Y-Sc-Al compound YScAl2 (P4/mmm, No. 123) by r²SCAN → Vzz(Al) -0.13 ×10²¹ V/m², quadrupole asymmetry parameter for aluminum 0.00, magnitude of CQ(Al) 0.463 MHz, maximum aluminum nuclear quadrupole resonance (NQR) frequency 0.139 MHz